First-principles data

| Crystal | Symmetry | System | Method | Remark | Result |
|---|---|---|---|---|---|
| FeSn2Ge | Cmcm | - | DFT (r2SCAN) | - | ΔEf 0.32 eV/atom |
| GaSnTaO6 | P-1 | - | r2SCAN+rVV10 | - | calculated electronic band gap 3.88 eV |
| Ge1 W3 | P4₂/nbc, no. 133 | without spin polarization | DFT (r2SCAN) | - | density ρ 16.71 g/cm³; cohesive energy per atom 6.70 eV/atom; DOS at EF 0.54 per eV per atom |
| HfAuGeAs | P4/nmm | - | DFT (r2SCAN) | - | ΔEf -0.42 eV/atom |
| Ti2WO7 | P1 | no spin | r2SCAN+rVV10 | - | density ρ 5.20 g/cm³; cohesive energy per atom 6.72 eV/atom |
| CaSn2As2 | R-3m | - | r2SCAN+rVV10 | - | ΔEf -0.63 eV/atom |
| Co2 Pd1 | P-3m1, no. 164 | - | DFT (r2SCAN) | - | bulk modulus K 205 GPa |
| Li3 Mg2 O6 Os1 | Fddd, no. 70 | - | hybrid DFT (HSE06) | - | calculated electronic band gap 2.88 eV |
| F1 O4 P1 Sn2 | P2₁/c, no. 14 | without spin polarization | r2SCAN+rVV10 | - | average volume per atom 16.8 Å³ per atom |
| Hg1 Ni3 O4 | P6₃/mmc, no. 194 | (10-11) surface plane | r2SCAN+U | may be polar | surface energy 1.28 J/m^2 |
| Mg1 Sc4 Si2 | P4/nmm, no. 129 | - | DFT (r2SCAN) | - | ΔEf -0.45 eV/atom |
| antiperovskite MgCo₃C | - | - | DFT (PBEsol) | - | maximum atomic magnetic moment μ_max 0.36 Bohr magnetons; Js 0.23 T; magnitude of the spin polarization at the Fermi level 64 %; lowest energy among non-FM spin configurations, referenced to FM 10 meV per magnetic atom |